DFT results

Q: What does PBE0-D3(BJ)//ωB97X-D3(BJ) give for gaseous Cu(allyl) (name: (allyl)copper) (remark: not checked against measurements)?
A: The AEA is 0.68 eV and the anion vertical detachment energy is 0.71 eV.

Q: What does ωB97M-V//ωB97X-D3(BJ) give for gaseous GeCpCl2 (name: dichloro(cyclopentadienyl)germanium) (remark: not checked against measurements)?
A: The AEA is 3.50 eV.

Q: What does ωB97M-V//ωB97X-D3(BJ) give for gaseous BMe(CH2Ph) (name: (benzyl)(methyl)boron) (remark: not checked against measurements)?
A: The AEA is 0.33 eV.

Task: estimate the ωB97M-V//ωB97X-D3(BJ) result for gaseous Mo(MeCp)(CO) (name: carbonyl(methylcyclopentadienyl)molybdenum) (remark: a ground state's spin is unsure).
Answer: AEA 0.65 eV

Q: What does ωB97M-V//ωB97X-D3(BJ) give for gaseous Co(CO)2(NCMe) (name: (acetonitrile)dicarbonylcobalt) (remark: not checked against measurements)?
A: The AEA is 1.31 eV.

Task: estimate the r2SCAN-D4//ωB97X-D3(BJ) result for gaseous FeCpEt(CO)2 (name: dicarbonyl(cyclopentadienyl)(ethyl)iron) (remark: not checked against measurements; the double hybrid and the other functionals disagree).
Answer: AEA 0.45 eV

Q: What does r2SCAN-D4//ωB97X-D3(BJ) give for gaseous TaH2 (name: tantalum dihydride) (remark: not checked against measurements; a ground state's spin is unsure; this method's vertical and adiabatic electronic energies are in an impossible order, so at least one is poor)?
A: The AEA is 0.77 eV.

Task: estimate the B2GP-PLYP-D3(BJ)//ωB97X-D3(BJ) result for gaseous InBr3(C2H4) (name: tribromo(ethylene)indium) (remark: not checked against measurements).
Answer: AEA (anion consists of loosely bound fragments) 2.01 eV and vertical detachment energy of the anion (weakly bound fragments) 3.37 eV